We ran r2SCAN+U on CuNiF₅ (Immm) and found that its E_above_hull is 76 meV/atom and its theoretical density is 4.30 g/cm^3.
When TiMo (Imma) is calculated with DFT-r2SCAN, the ρλ figure of merit along the worst transport axis is 11.6 ×10⁻¹⁶ Ω m².